| Crystal | Space group | Theory | ΔE_f [eV atom⁻¹] |
|---|---|---|---|
| AuWSbO6 | C2221 | r2SCAN+U | -1.55 |